First-principles data

Calculations on Hf on La's site next to interstitial O in hexagonal La2O3 [P-3m1] (charge 0, spin 1/2, about Cs symmetry, nucleus: La with 8 O at 2.38 to 2.97 Å, 2.97 Å from the atom with the most spin, mean of 2 alike) with hybrid DFT (HSE06) (remark: this charge is never the stable one; the isotropic part lacks core polarization) yield a smallest-magnitude principal value of the ¹³⁹La hyperfine tensor of -17.2 MHz, a ¹³⁹La A-tensor principal component (intermediate in magnitude) of -18.0 MHz and a principal ¹³⁹La hyperfine coupling of largest magnitude of -21.6 MHz.